Simulation summary

tetragonal In5CuY [P4/mmm, No. 123] | r²SCAN (remark: without LO-TO splitting) | highest phonon wavenumber at q = 0 (without LO–TO splitting): 169 1/cm
cubic dicobalt silicide (Co2Si) [Fm-3m, No. 225] | LDA (remark: doubtful) | magnetic moment: 0.00 μB/atom
monoclinic ordered Hf0.5Zr0.5S1.5Se0.5 [Pm, No. 6], +2% uniaxial strain along [001], other dimensions held | HSE06+D3 | ⟨dNN⟩: 2.564 angstrom | shortest S–neighbor distance in the first coordination shell: 2.530 angstrom | first-shell S bond distance (max.): 2.578 angstrom
cubic perovskite TlMgF3, at 8 GPa | AFQMC | atomic volume: 12.6 Å³/atom